Computed values

Crystal	Symmetry	Functional	Remark	Result
MgIn6Sn5	Cmmm	DFT-HSE06	-	calculated Eg 0.00 eV
La3RhGa2	Pnma	DFT-r2SCAN	-	average volume per atom 27.4 Å3/atom
magnesium titanium tantalum nitride (Mg3Ti2TaN6)	C2/m	DFT-r2SCAN	-	C44 154 GPa; C55 190 GPa; C66 178 GPa; C15 -2.7 GPa; C25 11.4 GPa; C35 29.7 GPa
copper palladium oxide (CuPd3O6)	P1	r2SCAN+U	-	average volume per atom 11.3 Å3/atom
Na3AuO2	Ibam	DFT-r2SCAN	-	calculated min. direct gap (incl. SOC) 1.79 eV
cesium sodium manganese oxide (CsNa2MnO4)	I-42m	r2SCAN+U	-	paramagnetic Curie temperature θp -7.3 K
HoTi2Ga4	I4/mmm	DFT-r2SCAN	4f moments left out	volume dependence of the magnetic moment, ∂ln m/∂ln V 1.22; bulk modulus −V(∂P/∂V) 103 GPa
K3NbO2S2	Fmm2	r2SCAN+rVV10	-	energy separation between the two highest valence bands 0.34 eV
C4H14Br4N2Pb	P-1	r2SCAN shifted to the HSE06 gap+SOC	-	calculated absorption edge offset above Eg 0.00 eV; direct absorption onset at α = 10 μm⁻¹ 3.43 eV; α_direct at λ = 589 nm 0.00 per μm; η_max of an ideal 0.5 μm thick solar cell (direct transitions only) 12.4 %
Nb2PtAl3 intermetallic	P6_3/mmc	DFT-r2SCAN	-	ε2 at 0.5 eV excluding the intraband (Drude) term 67; ε2 at 0.75 eV excluding the intraband (Drude) term 50; ε2 at 1 eV excluding the intraband (Drude) term 41; ε2 at 1.25 eV excluding the intraband (Drude) term 37; ε2 at 1.5 eV excluding the intraband (Drude) term 25; ε2 at 2 eV excluding the intraband (Drude) term 20
barium magnesium iridium oxide (Ba2MgIrO6)	Fm-3m	DFT-r2SCAN	-	first-order pressure coefficient of the electronic gap -10.9 meV/GPa; calculated band-gap deformation potential dE_g/d ln V 1.45 eV; calculated V(∂Eg^dir/∂V) 1.34 eV; volume dependence of the magnetic moment, ∂ln m/∂ln V 0.20; bulk modulus −V(∂P/∂V) 134 GPa
barium erbium telluride (BaEr2Te4)	Pnma	r2SCAN+rVV10	-	bulk modulus B 46 GPa
V5W3O20	P-1	r2SCAN+U	-	bulk modulus B 119 GPa
Co3Ru intermetallic	I4/mmm	DFT-r2SCAN	-	density of states at the Fermi energy 0.74 per eV per atom
NiPtCu intermetallic	P4/nmm	DFT-r2SCAN	-	mean ε2 over 800–2500 nm (interband only, no Drude term) 54
strontium europium gold phosphide (SrEuAu2P2)	P-3m1	DFT-r2SCAN	-	DOS at the Fermi level (SOC included) 0.24 per eV per atom